Computed values

| Crystal | Space group | Case | experiment | Functional | Remark | Result |
|---|---|---|---|---|---|---|
| ZrNi4As2 | #136 | (001) face, 7.4 Å film | - | GGA-PBEsol | - | surface formation energy 1.89 J/m^2 |
| ordered MgS0.75Te0.25 | #6 | - | - | r²SCAN | - | lattice parameter a 9.725 Å; lattice parameter b 4.173 Å; unit cell dimension c 9.897 Å |
| ordered Rb0.5K0.5Cl | #166 | (11-20) face, 6.8 Å film | - | GGA-PBE | - | EA 1.52 eV |
| Fe2SeTe | Pmmn | (100) surface, 7.8 Å film | - | GGA-PBEsol | - | net magnetic moment μ 0.58 μB per atom |
| ordered W0.5Mo0.5 | #10 | - | - | GGA-PBEsol | - | lattice parameter a 2.723 Å; lattice parameter b 4.445 Å; unit cell dimension c 7.703 Å; ρ 14.95 g/cc; mean nearest-neighbour (NN) spacing 2.718 Å; β (conventional cell) 90.08 ° |
| MnAlGe | - | (001)-oriented slab, about 12 Å thick, with Mg for the outermost Al | - | GGA-PBE | - | net magnetic moment μ 0.64 μB per atom |
| BiSb3Se2Te4 | #6 | 2D sheet, 2 layers | - | HSE06@PBE | - | calculated energy band gap 0.68 eV |
| KIn2Ga2 | #139 | - | - | GGA-PBEsol | - | volume 24.7 A^3/atom |
| ordered InP0.5As0.5 | #160 | - | - | GGA-PBE | - | lattice parameter a 4.294 Å; unit cell dimension c 21.05 Å |
| 2H-GaCuO2 | P63/mmc | (10-10) surface, 10.5 Å film | - | GGA-PBE | - | IP 5.09 eV |
| TlIn2P3 | #156 | (11-20) face, 4.2 Å film | - | GGA-PBEsol | - | calculated smallest direct gap 1.611 eV |
| BiSbTe3 | #160 | 2D sheet, 2 layers | - | HSE06@PBE | doubtful | EA 4.23 eV |
| RuNiGeSi | P21 | - | - | PET-OMat-S (machine-learned potential) | - | volume 13.0 A^3/atom |
| Hf4S5ClSe2 | P3m1 | far pair | - | rVV10 | doubtful: the moment doesn't fit the electron count, so bands are partly filled on this k-mesh | cell spin magnetic moment 0.520 μ_B; maximum site-projected spin moment 0.049 μ_B |
| ordered Sn0.25Ge0.75 | #115 | neutral Sn antisite on the Ge site (next to 4 Ge), 32-atom cell | - | DFT-LDA | - | electronic DOS in a window of about ±0.4 eV centered on the Fermi energy 0.045 states/eV per atom |
| InGaP2 | P3m1 | neutral In vacancy, 36-atom cell | - | PBE+D3 | doubtful | cell spin magnetic moment 0.232 μ_B; maximum site-projected spin moment 0.089 μ_B |
| InAlO3 | C2/m | - | - | GGA-PBEsol | - | average distance from In to its 4 nearest neighbors 2.101 Å |
| rock-salt SrO | #225 | - | a = 5.13 Å (NaCl type (B1)), density 5.009 g/cm³ (rock salt, polycrystal) | GGA-PBE | - | lattice parameter a 5.204 Å; ρ 4.884 g/cc; mean nearest-neighbour (NN) spacing 2.602 Å; separation of the closest pair of atoms 2.602 Å |
| MgTiGeO5 | #38 | Au dopant on a Mg site (site 2 of 2), 1 in 6 | - | PBE0 | - | calculated occupied-unoccupied gap 2.624 eV; cell spin magnetic moment 1 μ_B; maximum site-projected spin moment 0.492 μ_B |
| A-type Lu2O3 | #164 | (0001) face, 17.2 Å film | - | HSE06@PBE | doubtful: the step to a band edge, which was taken from another method's bands, may not hold here | IP 7.91 eV |
| YSc5N6 | #12 | (100) face, 20.6 Å film | - | GGA-PBE | - | surface formation energy 1.32 J/m^2 |
| beta-Co | - | - | saturation moment per atom 1.7 μB (fcc, bulk phase value) | GGA-PBE | - | net magnetic moment μ 1.64 μB per atom |
| ordered In0.25Al0.75P | #8 | - | - | SevenNet-l3i5 (machine-learned potential) | - | volume 22.2 A^3/atom |
| ordered In0.5Ga0.5Se0.75Te0.25 | #156 | neutral Te-site vacancy, 32-atom cell, from the pure elements | - | PBE+D3 | doubtful: it includes the strain energy of another functional's geometry | formation energy 0.79 eV |